We ran r²SCAN on PuPd2Si2 (I4/mmm) and found that its shortest Si–Si distance is 2.33 Å, its shortest Pd–Si bond length is 2.47 Å and its shortest Pu–Si bond length is 3.15 Å.